DFT results

trigonal ordered PtS0.5Se0.5Te [P-3m1, trigonal], substitutional Br impurity at the S site, sublattice concentration 1/6 by DFT-LDA → density of states within about 0.4 eV of the Fermi level 0.421 states/eV per atom
orthorhombic TiV2NbO8 [Cmm2, orthorhombic], substitutional W impurity at the Nb site, sublattice concentration 1/4 by r²SCAN (remark: doubtful) → substitution energy 1.87 eV
Zr5Se4 [I4/m], (110) surface, 14.6 Å film by r²SCAN → mean distance to the nearest neighbour 2.765 Å, distance between the film's outermost nuclei 12.15 Å, shortest distance between two atoms 2.734 Å
orthorhombic CuNiIrS4 [Imma, orthorhombic], substitutional Co impurity at the Ni site, sublattice concentration 1/4 by PET-OMat-S (machine-learned potential) → substitution energy -0.25 eV